Simulation summary

- Cr3Si-type Nb3Sb: LDA (VWN) density of states within about 0.2 eV of the Fermi level 0.595 states/eV per atom
- Ca1 Cu1 in R-3m, no. 166: r2SCAN meta-GGA resistivity from phonons at 300 K (in the basal plane) 7.939 μΩ cm, resistivity from phonons at 300 K (along c) 10.23 μΩ cm, electron-phonon coupling constant λ 0.195, electrons' mean free path at 300 K 17.31 nm
- TaVN2 in P31m: SevenNet-0 (machine-learned potential) volume 10.7 Å³/atom
- AgHg2ScSe3S in Cm: DFT-LDA volume 25.9 Å³/atom
- Ba2 Ir1 O6 Zn1 in Fm-3m, no. 225, under 12 GPa pressure: HSE06 hybrid DFT (remark: not the ground state; without LO-TO splitting) highest zone-center phonon frequency 837 cm-1
- Ag1 I4 K2 Tl1 in P2/m, no. 10: PET-OMat-S (machine-learned potential) shear modulus (Hill average) 4.62 GPa, Young's modulus (Hill average) 11.60 GPa, Poisson's ratio (Hill average) 0.255, longitudinal speed of sound in a polycrystal 1.806 km/s, transverse speed of sound in a polycrystal 1.036 km/s, elastic Debye temperature 97.60 K
- Co9 Ta2 Ti1 in P-3m1, no. 164, biaxial ε∥ = +3%, (0001) plane: DFT-LDA calculated band gap 0.00 eV
- Zn2In3AlO8 in R-3m: DFT (PBEsol) (remark: doubtful) hole mass (harmonic mean over directions) 1.322 m_e